crystal	symmetry	case	theory	remark	result	expt.
rhombohedral YScAl2O6	R3, #146	-	PBEsol	-	conduction-band effective mass 0.70 mₑ	-
TiWO5	I4mm	-	LDA	-	lattice parameter a 5.103 angstrom; c-axis length 9.187 angstrom; ρ_calc 4.328 g cm⁻³; mean nearest-neighbour distance 1.840 angstrom	-
LaTiFe4Si4	C2/m	-	PBE	doubtful	max. atomic spin moment ms 0.157 Bohr magnetons	-
trigonal PbCdSSe	P3m1, #156	-	PBE	-	lattice parameter a 4.096 angstrom; c-axis length 7.011 angstrom; ρ_calc 7.021 g cm⁻³; mean nearest-neighbour distance 2.865 angstrom	-
rhombohedral InF3	R-3c, #167	at p = 8 GPa	r2SCAN	-	volume change -14.54 %	-
rhombohedral Zr2V3Mn	R-3m, #166	-	PBE	-	density of states N(E) averaged over approximately EF ± 0.2 eV 1.171 states/eV per atom	-
B1 RbBr	-	-	GW (G₀W₀@PBE)	-	calculated E_gap 6.6 eV	band gap 7.4 eV (rocksalt)
cubic Na4MoWO8	F-43m, #216	+1.2% [110] uniaxial strain	MACE-MPA-0 (machine-learned potential)	-	V/N 14 A^3/atom	-